Simulation summary

With r2SCAN meta-GGA, we obtain for EuGd2Te4 (P2/m) a mean free path above which phonons carry half of the heat at room temperature (Boltzmann transport, r²SCAN) of 22.1 nm and a Γ_4ph/Γ_total of heat-carrying phonons at room temperature (r2SCAN, BTE) of 8.1 %. With r2SCAN meta-GGA, we obtain for La2W3O12 (C2/c) a mean free path above which phonons carry half of the heat at room temperature (Boltzmann transport, r²SCAN) of 18.6 nm and a Γ_4ph/Γ_total of heat-carrying phonons at room temperature (r2SCAN, BTE) of 10.6 %. Calculations on Ag2GaTe3 (Cc) with r2SCAN+rVV10 yield a mean free path above which phonons carry half of the heat at room temperature (Boltzmann transport, r²SCAN) of 55.5 nm and a Γ_4ph/Γ_total of heat-carrying phonons at room temperature (r2SCAN, BTE) of 26.8 %. With r2SCAN+rVV10, we obtain for GdH2Cl (R-3m) a mean free path above which phonons carry half of the heat at room temperature (Boltzmann transport, r²SCAN) of 51.1 nm and a Γ_4ph/Γ_total of heat-carrying phonons at room temperature (r2SCAN, BTE) of 4.4 %. With r2SCAN meta-GGA, we obtain for Rb3MnO3 (P21/c) a mean free path above which phonons carry half of the heat at room temperature (Boltzmann transport, r²SCAN) of 12.2 nm and a Γ_4ph/Γ_total of heat-carrying phonons at room temperature (r2SCAN, BTE) of 10.0 %.